Formula & Space group & System & Functional & Remark & Unpaired electron count at charge +1 & Unpaired electron count at charge 0 \\
\hline
AgBaTe$_{3}$Y & Cmcm, No. 63 & Zr dopant on an Y site & r2SCAN+rVV10 with HSE06 band edges & further charges may be stable & 0.00 & 1 \\